{"compound": "a-InGaZnO₄ model prepared by cooling at 3 K/ps", "system": "H atom (neighbours Zn at 1.60 Å (which has 3 O), In at 1.96 Å (4 O); nearest O at 2.30 and 2.53 Å) at an O vacancy holding one H (charge -1; as H on metal; the missing O was bonded to 2 In and 1 Zn; nearest metals In at 1.8 Å, In at 1.8 Å, Zn at 2.0 Å, Ga at 3.0 Å and Ga at 3.4 Å)", "method": "r2SCAN meta-GGA", "remark": "such values missed their lab check, which had only other elements; a learned potential made the glass; metals trap two of the electrons, and in HSE06 such forms are almost never as stable as charge +1", "C_Q (e²qQ/h) of ²H [MHz]": 0.065, "asymmetry parameter of the nuclear quadrupole interaction": 0.33}